DFT results

## InBP2 (space group R3m)
DFT-PBE results
formation energy: 0.15 eV per atom

## Zn2SSe (space group P3m1), (11-20)-oriented surface, 9.9 Å thin film
revPBE+D3(BJ) results
remark: doubtful: it includes the strain energy of another functional's geometry
surface energy: 0.62 J/m²

## InGaAl2N4 (space group Pm), neutral Al on the Ga site (AlGa), 32-atom cell, chemical potentials of the pure elements
MACE-MPA-0 (machine-learned potential) results
formation energy: -1.87 eV

## HfZrNbN3 (space group Imm2), (010) surface, 8.9 Å film
optB88-vdW results
remark: doubtful
density of states within about 0.2 eV of the Fermi level: 0.413 states/eV per atom